DFT results

Within HSE06 with spin-orbit coupling, trigonal BaSrSF2 [P3m1] is found to have a relative weight of the Rashba component in the HSE06 conduction-band-edge spin texture of 0.00 %, a valley splitting at the valence band maximum (HSE06) of 0.000 meV and a HSE06+SOC band gap indirectness (E_dir − Eg) of 0.10 eV.